Calculated properties

formula & space group & system & method & remark & result \\
\hline
SnGeO4 & Cmmm & - & SevenNet-0 (machine-learned potential) & - & lowest optical phonon at the zone centre (negative if imaginary) 133.5 cm⁻¹ \\
Hf$_3$NbO$_8$ & P4/mmm & - & DFT-PBE & - & density 9.723 g/cm³; mean distance to the nearest neighbour 2.186 Å; lattice constant a 3.580 Å; lattice constant c 10.08 Å; mean distance from the Nb site to its 8 nearest neighbours 2.175 Å \\
SnSi5N8 & R-3m & - & HSE06@PBE & - & calculated band gap 3.8 eV \\
Hg4SnSe4Te & R3m & - & rev-vdW-DF2 & - & energy of formation -0.1 eV/atom \\
L21 VCo$_2$Al & - & - & DFT-PBEsol & - & lowest optical phonon at the zone centre (negative if imaginary) 229.1 cm⁻¹ \\
YAuIn & P$\bar{6}$2m & - & WC & doubtful & density of states within about 0.2 eV of the Fermi level 0.369 states/eV per atom \\
CaCuSe2 & P4/mmm & - & DFT-PBE & - & density of states within about 0.2 eV of the Fermi level 0.316 states/eV per atom; mean Fermi velocity 6.747 10⁵ m/s; Drude plasma energy (mean over directions) 4.476 eV; Drude plasma energy (in the basal plane) 5.465 eV; Drude plasma energy (along c) 0.606 eV; resistivity times mean free path, ρλ (mean over directions) 20.65 10⁻¹⁶ Ω m² \\
YFe$_3$ & R$\bar{3}$m & +2% biaxial strain parallel to (0001) & PET-OMat-S (machine-learned potential) & - & volume 15 Å³/atom \\
MgSnSb2 & Ima2 & - & DFT-PBE & - & volume 28 Å³/atom \\
MgZn2O3 & Cm & - & MACE-MPA-0 (machine-learned potential) & - & energy of formation -2.0 eV/atom \\
MgCu2Zn3O6 & R3 & on the lattice of MgCd2Zn3O6 & DFT-PBE & - & mean distance to the nearest neighbour 2.056 Å; mean distance from the Cu site to its 4 nearest neighbours 2.080 Å \\
In$_2$Al$_2$PSb$_3$ & Pmm2 & - & DFT-PBEsol & - & lattice constant a 4.375 Å; lattice constant b 8.699 Å; lattice constant c 6.157 Å; density 4.818 g/cm³; mean distance to the nearest neighbour 2.578 Å \\